{"formula": "transition state for the gas-phase ligand-exchange reaction SiBr₄ + TiCl₄ → SiBr₃Cl + TiBrCl₃", "case": "singlet PES", "xc": "ωB97X-D3(BJ)", "Ti···Br separation in the nascent bond [angstrom]": 2.53, "MBO of the forming Ti–Br bond": 0.71}
{"formula": "exchange reaction TiH₂Br₂(g) + SiH₄(g) → TiH₃Br(g) + SiH₃Br(g)", "xc": "ωB97X-D3(BJ)", "Ti–Br interatomic distance for the bond that reacts in the first reactant [angstrom]": 2.31, "Mayer bond index for the Ti-Br bond that reacts in the first reactant": 1.17, "net charge on the Ti atom in reactant 1 by Hirshfeld partitioning [e]": 0.41, "reacting Si-H bond distance in reactant 2 [angstrom]": 1.48, "MBO of the reacting Si–H bond in reactant 2": 0.96, "charge on the silicon centre in the second reactant by Hirshfeld partitioning [e]": 0.29}
{"formula": "first-order saddle point on the gas-phase protolysis pathway from TiBr₄ + PH₃ to Ti(PH₂)Br₃ + HBr", "case": "singlet PES", "xc": "ωB97X-D3(BJ)", "length of the breaking Ti–Br bond [angstrom]": 2.73, "MBO of the breaking Ti–Br bond": 0.52, "length of the breaking H–P bond [angstrom]": 1.83, "MBO of the breaking H–P bond": 0.32, "Ti···P separation in the nascent bond [angstrom]": 2.48, "MBO of the forming Ti–P bond": 0.92}